Computed values

Within PBE+rVV10L, a (10-10)-oriented MgAl surface (R-3m) (film thickness 8.8 Å) is found to have a N(E) within ~0.2 eV of E_F of 0.442 states/eV per atom.